Computed values

According to DFT-HSE06, the (100) surface of InTaO4 [No. 65] (6.8 Å thin film) has an ionization potential (IP) of 8.45 eV.